Computed values

Task: estimate the r²SCAN result for NaSc4S5 in Immm.
Answer: net magnetization 0.00 μB/atom

Task: estimate the r²SCAN result for ErCoGa in Pnma (remark: 4f moments left out).
Answer: maximum magnetic moment on an individual atom 1.38 μB, Js 0.00 T, magnitude of the spin polarization at the Fermi level 0.00 % and energy of the lowest non-ferromagnetic order relative to the ferromagnetic state -87 meV per magnetic atom

Q: What does RPBE give for the (110) surface of TiMn3 in Cm (remark: relaxed again into space group P3m1, with a volume 10% smaller than its try's)?
A: The E_ads(N) from RPBE is -2.03 eV.

Q: What does r²SCAN+rVV10 give for the CuCdGaS3 (110) surface in P-4 (against: water)?
A: The semilocal ionization energy is 5.38 eV and the EA (semi-local DFT) is 4.44 eV.